Calculations on NaIn3P2Te2 (space group P-4m2) (-2% biaxial strain in the (001) plane) with HSE06 yield a lowest zone-centre optic mode frequency (negative when imaginary) of 25.26 cm⁻¹. With vdW-DF2, we obtain for Zr2TaSi6 (space group C222) a volume of 17 Å3/atom.